DFT results

We ran r2SCAN meta-GGA on ordered SrZn$_{2}$Al$_{0.5}$Ga$_{0.5}$Ge in Amm2 and found that its density of states within about 0.2 eV of the Fermi level is 0.225 states/eV per atom.

When Ca$_{3}$Ga$_{2}$O$_{6}$ in I4/mmm is calculated with DFT (PBEsol), the mean electron mass is 0.37 electron masses.

When RbCuSe in P6$_{3}$/mmc is calculated with HSE12, the computed smallest direct gap is 1.655 eV.

We ran DFT (PBEsol) on CsAuHgTe2 in Cmme and found that its computed smallest direct gap is 1.011 eV.

When ordered Zn$_{0.8}$Hg$_{0.2}$Te in R3m is calculated with r2SCAN meta-GGA, the hole mass (harmonic mean over directions) is 0.237 m_e.

When WRuNi$_{2}$ in P4/mmm is calculated with PET-OMat-S (machine-learned potential), the bulk modulus is 248 GPa.

We ran PET-MAD-S 1.6 (machine-learned potential) on Ti3Sn in Pm-3m and found that its volume is 18.0 Å³ per atom.

When W$_{2}$AlSi$_{3}$ in P4mm is calculated with HSE06 hybrid DFT, the computed band gap is 0.00 eV.

We ran DFT (PBEsol) on Ca$_{2}$CoPtN in P4/mmm and found that its elastic constant C33 is 357.1 GPa, its elastic constant C44 is 36.56 GPa, its Drude plasma energy (mean over directions) is 3.734 eV, its Drude plasma energy (in the basal plane) is 1.883 eV, its Drude plasma energy (along c) is 5.894 eV and its resistivity times mean free path, ρλ (mean over directions) is 17.52 10⁻¹⁶ Ω m².

When Li$_{2}$CdSiSe$_{2}$STe in Cm is calculated with r2SCAN meta-GGA, the volume is 24.5 Å³ per atom.

We ran DFT (PBEsol) on IrSiSe in P2$_{1}$/c and found that its elastic Debye temperature is 394.9 K.

When ordered In$_{0.5}$Al$_{0.5}$N in P3m1 (-1% biaxial strain parallel to (11$\bar{2}$0)) is calculated with OFR2, the computed band gap is 0.99 eV. In experiments on In0.5Al0.5N (alloy, wurtzite, P63mc), the optical gap is 2.56 eV (film, sputtered on sapphire, degenerate n-type 10^20-10^21 cm-3, Burstein-Moss shifted).

We ran HISS+SOC on Ag$_{4}$TiTe$_{4}$ in I$\bar{4}$2m (-3% biaxial strain parallel to (110)) and found that its volume is 28.8 Å³ per atom.

When ScPt$_{2}$Al$_{3}$ in P6/mmm is calculated with DFT (PBEsol), the resistivity times mean free path, ρλ (in the basal plane) is 14.76 10⁻¹⁶ Ω m², the resistivity times mean free path, ρλ (along c) is 12.59 10⁻¹⁶ Ω m², the Poisson's ratio (Hill average) is 0.283, the longitudinal speed of sound in a polycrystal is 5.289 km/s, the transverse speed of sound in a polycrystal is 2.909 km/s and the elastic Debye temperature is 379.8 K.

When ordered Sc$_{0.5}$Al$_{0.5}$N in R$\bar{3}$m (under 10 GPa pressure) is calculated with r2SCAN meta-GGA, the lowest optical phonon at the zone centre (negative if imaginary) is 244.8 cm⁻¹, the mean lattice thermal conductivity at 300 K is 39.47 W/(m K), the lattice thermal conductivity across the c axis at 300 K is 39.24 W/(m K), the lattice thermal conductivity along the c axis at 300 K is 39.94 W/(m K) and the mean lattice thermal conductivity at 300 K with a single isotope of each element is 39.49 W/(m K).

When L12 TiCo$_{3}$ in Pm$\bar{3}$m (-0.75% biaxial strain parallel to (001)) is calculated with MACE-MPA-0 (machine-learned potential), the energy relative to the unstrained cell is 0.661 meV/atom and the mean in-plane stress, positive in tension is -1.258 GPa.

We ran MACE-MPA-0 (machine-learned potential) on Y$_{2}$Ni$_{2}$Sn in Immm and found that its lowest optical phonon at the zone centre (negative if imaginary) is 91.06 cm⁻¹.

When Si$_{5}$GeS$_{12}$ in C2 is calculated with DFT (PBEsol), the highest zone-centre vibration of the computed cell is 594.7 cm⁻¹ and the energy of mixing from GeS2 and SiS2 in the Fdd2 structure is -2.414 meV/atom.

When Mg$_{3}$Cu$_{3}$Ge in R$\bar{3}$m is calculated with AM05, the volume is 16.4 Å³ per atom.

We ran DFT (PBEsol) on MgCd$_{2}$Zn$_{3}$O$_{6}$ in R3 (remark: without LO-TO splitting) and found that its top optical phonon is 561 cm⁻¹.

We ran SevenNet-0 (machine-learned potential) on Pt$_{3}$Ni$_{2}$Au in P4/mmm and found that its volume is 14.7 Å³ per atom.

When ordered Ba$_{2}$Zn$_{0.5}$Cd$_{0.5}$ in Cmmm is calculated with r2SCAN+SOC, the density of states within about 0.4 eV of the Fermi level is 0.957 states/eV per atom.

When ScIrCu in Cmcm is calculated with r2SCAN+D3(BJ)-ATM, the energy of formation is -0.59 eV per atom.

We ran evGW0@r2SCAN on Ga6AlAs7 in I-4m2 and found that its computed smallest direct gap is 1.607 eV.

We ran PET-MAD-S 1.6 (machine-learned potential) on lead dioxide in I4$_{1}$/amd (+1.5% biaxial strain parallel to (100)) and found that its energy relative to the unstrained cell is 4.128 meV/atom and its mean in-plane stress, positive in tension is 2.744 GPa.

We ran SCAN0 on ordered Ga$_{0.5}$Al$_{0.5}$P$_{0.5}$Sb$_{0.5}$ in Pmm2 (+2% biaxial strain parallel to (010)) and found that its computed band gap is 1.37 eV.

We ran AM05 on Heusler MnIr$_{2}$Al in Fm$\bar{3}$m and found that its net moment is 1.00 μB per atom.

When AuPd$_{2}$Zn in P4/mmm is calculated with HISS (remark: doubtful: it relaxed to a cell whose proportions differ from the given one's by over 8%), the volume is 15.3 Å³ per atom.

We ran r2SCAN+D3(BJ)-ATM on Sr$_{2}$HfO$_{4}$ in Pbam (-3% biaxial strain parallel to (001)) and found that its energy relative to the unstrained cell is 21.99 meV/atom and its mean in-plane stress, positive in tension is -8.196 GPa.

We ran PET-OMat-S (machine-learned potential) on HfZr$_{2}$In$_{9}$ in Fmmm and found that its bulk modulus is 62 GPa.

When Pb$_{2}$SrS$_{3}$ in Immm (with the lattice vectors of Ba$_{2}$SrS$_{3}$) is calculated with DD-PBE0, the computed smallest direct gap is 2.325 eV.

When NaPbIrH$_{6}$ in P3m1 is calculated with MN15-L, the hole mass (harmonic mean over directions) is 1.540 m_e.